Within PBEsol, ordered MgS0.8Se0.2 (R3m) is found to have a heat of formation of -1.37 eV atom⁻¹.

Ba3O2S (I4/mmm) was studied in PBEsol, where its heat of formation equals -2.25 eV atom⁻¹.

Within MACE-MPA-0+D3(BJ) (machine-learned potential), LaGaTe3 (P3m1) (remark: doubtful: it relaxed to a cell whose proportions differ from the given one's by over 8%) is found to have a heat of formation of -0.79 eV atom⁻¹.

Within PBE+U, LiAlVO4 (Imma) is found to have a heat of formation of -2.82 eV atom⁻¹.

Within PW91, Ba2CuTe3 (P-6) (remark: doubtful: it includes the strain energy of another functional's geometry) is found to have a heat of formation of -0.83 eV atom⁻¹.

IrCo2Si6 (P-3m1) was studied in MACE-MPA-0 (machine-learned potential), where its heat of formation equals -0.48 eV atom⁻¹.

Within LDA, AuFeP (P-62m) (remark: doubtful: it includes the strain energy of another functional's geometry) is found to have a heat of formation of 0.35 eV atom⁻¹.

ScYAl2O6 (R32) was studied in PBE (remark: doubtful: it includes the strain energy of another functional's geometry), where its heat of formation equals -3.18 eV atom⁻¹.

A freestanding sheet of ordered Sn0.5Ge0.5S0.75Te0.25 was studied in LDA (remark: doubtful: it includes the strain energy of another functional's geometry), where its heat of formation equals -0.25 eV atom⁻¹.

Within PBEsol, Mn2CoSb (F-43m) is found to have a heat of formation of 0.06 eV atom⁻¹.

LiSbS2 (C2/c) was studied in PBEsol, where its heat of formation equals -0.74 eV atom⁻¹.

NiIn2 (I4/mcm) was studied in PBEsol (remark: doubtful: it includes the strain energy of another functional's geometry), where its heat of formation equals -0.15 eV atom⁻¹.